Computed values

1. amorphous indium gallium zinc oxide with an atomic ratio of In:Ga:Zn = 2:1:2, Zn atom (bonded to 5 O at 1.99 to 2.26 Å), non-defective cell, melt-quench realization 3: r2SCAN with semicore states (remark: such values missed their lab check; a learned potential made the glass) quadrupole coupling C_Q of ⁶⁷Zn -6.4 MHz
2. amorphous gallium zinc oxide with an atomic Ga:Zn ratio of 1:1, Zn atom (bonded to 4 O at 1.84 to 2.18 Å), non-defective cell, melt-quench realization 1: r2SCAN (remark: such values missed their lab check; a learned potential made the glass) quadrupole coupling C_Q of ⁶⁷Zn 30.2 MHz, field-gradient asymmetry η 0.74